Within r2SCAN+rVV10, the (001) orthorhombic Ca3CrN3 surface (No. 63) (film thickness 7.5 Å) is found to have a largest on-site spin moment of 0.743 μ_B.

Ra2YOsO6 (Fm-3m) was studied in r2SCAN meta-GGA (remark: not the ground state), where its largest on-site spin moment equals 1.611 μ_B.

Na2CoSnO4 (P2/m) was studied in DFT-LDA, where its largest on-site spin moment equals 2.522 μ_B.

Within r2SCAN+rVV10, the (100) surface of LiFeO3 (Pnna) (4.8 Å film) (remark: not the ground state; doubtful: the result may have an error that comes from the set-up or the analysis) is found to have a largest on-site spin moment of 2.103 μ_B.